Calculated properties

HfZn3 [R-3m]
functional: DFT (r2SCAN)
volume-specific absorption cross-section σ_abs/V of a small sphere in H₂O (400–700 nm): 18 μm²/μm³
volume-specific absorption cross-section σ_abs/V of a small sphere in H₂O (700–1350 nm): 5.0 μm²/μm³